First-principles data

An Al–H defect pair (Al_Hf–H_i) in ordered Hf0.5Zr0.5O2 (No. 7) (polar orthorhombic phase, Hf and Zr in alternate (001) planes, charge -1, spin 1/2, about C1 symmetry, nucleus: O with 2 Hf at 2.03 to 2.16 Å and 1 Zr at 2.12 Å, 3.52 Å from the atom with the most spin) was studied in HSE06 (remark: this charge is never the stable one), where its atomic p spin population ρp (PAW sphere) equals 0.013 electrons.
Within HSE06, a B–O defect pair (B_N–O_N) in hexagonal boron nitride (at the measured lattice, charge 0, spin 1/2, about C1 symmetry, nucleus: N with 3 B at 1.44 to 1.45 Å, 3.27 Å from the atom with the most spin, the higher in isotropic coupling's size of 2 such) is found to have an atomic p spin population ρp (PAW sphere) of 0.012 electrons.
Within HSE06, As on C's site next to N on C's site in C (Fd-3m) (charge +1, spin 1/2, about Cs symmetry, nucleus: N with 2 C at 1.44 Å and 1 As at 1.71 Å, part of the defect, 2.05 Å from the atom with the most spin) is found to have an atomic p spin population ρp (PAW sphere) of 0.110 electrons.
Co on Al's site in alpha-Al2O3 (R-3c) (charge -2, spin 1, about C3 symmetry, nucleus: O with 3 Al at 1.78 to 1.90 Å and 1 Co at 2.18 Å, 2.18 Å from the atom with the most spin, mean of 3 alike) was studied in HSE06, where its atomic p spin population ρp (PAW sphere) equals 0.017 electrons.
Within HSE06, a Hf–N defect pair (Hf_Si–N_O) in alpha-quartz silicon(IV) oxide (No. 154) (charge +1, spin 1, about C1 symmetry, nucleus: O with 1 Si at 1.62 Å and 1 Hf at 1.91 Å, 2.73 Å from the atom with the most spin) is found to have an atomic p spin population ρp (PAW sphere) of 0.033 electrons.
Y on Ge's site in alpha-quartz GeO2 (P3121) (charge 0, spin 1/2, about C1 symmetry, nucleus: O with 1 Ge at 1.81 Å and 1 Y at 2.48 Å, with the most spin) was studied in HSE06 (remark: a lower, rearranged state exists), where its atomic p spin population ρp (PAW sphere) equals 0.725 electrons.
Within HSE06, a Zn–Zn defect pair (Zn_Ga–Zn_Ga) in wurtzite gallium mononitride (charge 0, spin 1, about Cs symmetry, nucleus: N with 2 Ga at 1.93 Å and 2 Zn at 2.06 Å, with the most spin) (remark: probably depends on the cell's size) is found to have an atomic p spin population ρp (PAW sphere) of 0.416 electrons.
A Sn–O defect pair (Sn_Ga–O_i) in beta-gallium sesquioxide (charge 0, spin 1/2, on the Ga site with 6 O at a mean 2.00 Å, about C1 symmetry, nucleus: O with 3 Ga at 1.84 to 1.93 Å, 2.15 Å from the atom with the most spin) was studied in HSE06 (remark: this charge is never the stable one), where its atomic p spin population ρp (PAW sphere) equals 0.146 electrons.
Within HSE06, Cr on Ti's site in rutile TiO2 (P42/mnm) (charge 0, spin 1, about C2 symmetry, nucleus: O with 1 Cr at 1.76 Å and 2 Ti at 2.09 Å, 1.76 Å from the atom with the most spin) is found to have an atomic p spin population ρp (PAW sphere) of -0.102 electrons.
Within HSE06, a C–N defect pair (C_O–N_O) in m-zirconium(IV) oxide (charge +2, spin 1/2, on the O site with 3 Zr at a mean 2.09 Å and the O site with 3 Zr at a mean 2.09 Å, about C1 symmetry, nucleus: O with 4 Zr at 2.12 to 2.37 Å, 3.53 Å from the atom with the most spin) is found to have an atomic p spin population ρp (PAW sphere) of 0.006 electrons.
Pd on Si's site in beta-Si3N4 (P63/m) (charge -1, spin 3/2, about Cs symmetry, nucleus: N with 3 Si at 1.72 to 1.73 Å, 4.49 Å from the atom with the most spin) was studied in HSE06 (remark: the ground state is unsure), where its atomic p spin population ρp (PAW sphere) equals 0.016 electrons.
A C–Sc defect pair (C_O–Sc_Hf) in m-hafnium(IV) oxide (charge 0, spin 1/2, on the O site with 3 Hf at a mean 2.08 Å, about C1 symmetry, nucleus: O with 3 Hf at 2.04 to 2.11 Å, 2.73 Å from the atom with the most spin) was studied in HSE06, where its atomic p spin population ρp (PAW sphere) equals 0.029 electrons.
Within HSE06, Hf on In's site next to Li on Zn's site in InGaZnO4 (P2/m) (Ga and Zn ordered in rows, charge +1, spin 1/2, on the In site with 6 O at a mean 2.19 Å, about C1 symmetry, nucleus: O with 2 Ga at 1.97 Å and 1 Li at 2.14 Å, with the most spin) is found to have an atomic p spin population ρp (PAW sphere) of 0.660 electrons.
P on Si's site next to P on Si's site in Si2N2O (Cmc21) (charge -1, spin 1/2, about C1 symmetry, nucleus: N with 2 Si at 1.71 to 1.74 Å and 1 P at 1.73 Å, 1.73 Å from the atom with the most spin) was studied in HSE06 (remark: this charge is never the stable one), where its atomic p spin population ρp (PAW sphere) equals 0.031 electrons.
Be on Al's site next to Zr on Al's site in wurtzite AlN (P63mc) (charge +1, spin 1/2, about C1 symmetry, nucleus: N with 3 Al at 1.88 to 1.89 Å, with the most spin) was studied in HSE06, where its atomic p spin population ρp (PAW sphere) equals 0.491 electrons.
F on O's site next to N on O's site in HfSiO4 (I41/amd) (charge -1, spin 1/2, about Cs symmetry, nucleus: O with 1 Si at 1.64 Å and 2 Hf at 2.07 to 2.34 Å, 2.88 Å from the atom with the most spin, mean of 2 alike) was studied in HSE06 (remark: this charge is never the stable one), where its atomic p spin population ρp (PAW sphere) equals 0.041 electrons.
Pd on Mg's site in MgO (Fm-3m) (charge -1, spin 1/2, about D4h symmetry, nucleus: O with 5 Mg at 1.99 to 2.12 Å and 1 Pd at 2.24 Å, 2.24 Å from the atom with the most spin, mean of 4 alike) was studied in HSE06, where its atomic p spin population ρp (PAW sphere) equals 0.047 electrons.
Within HSE06, an Al–N defect pair (Al_Si–N_O) in zirconium(IV) silicate (No. 141) (charge +3, spin 1/2, about C1 symmetry, nucleus: N with 1 O at 1.16 Å, part of the defect and with the most spin) is found to have an atomic p spin population ρp (PAW sphere) of 0.496 electrons.
Within HSE06, a N–H defect pair (N_O–H_i) in cubic yttrium sesquioxide (No. 206) (charge -1, spin 1/2, about C1 symmetry, nucleus: N with 1 H at 1.03 Å and 4 Y at 2.32 to 2.43 Å, part of the defect, 2.43 Å from the atom with the most spin) (remark: this charge is never the stable one) is found to have an atomic p spin population ρp (PAW sphere) of 0.002 electrons.
Within HSE06, Ag on Zn's site next to a vacancy of Zn in wurtzite ZnO (P63mc) (charge +1, spin 1, about C1 symmetry, nucleus: O with 3 Zn at 1.96 to 2.00 Å and 1 Ag at 2.25 Å, 6.22 Å from the atom with the most spin) (remark: the ground state is unsure) is found to have an atomic p spin population ρp (PAW sphere) of 0.142 electrons.
A Hf–N defect pair (Hf_La–N_O) in hexagonal lanthanum sesquioxide (charge +1, spin 1/2, on the O site with 6 La at a mean 2.73 Å, about C1 symmetry, nucleus: O with 1 Hf at 2.12 Å and 3 La at 2.47 to 2.58 Å, 2.63 Å from the atom with the most spin) was studied in HSE06 (remark: this charge is never the stable one), where its atomic p spin population ρp (PAW sphere) equals 0.065 electrons.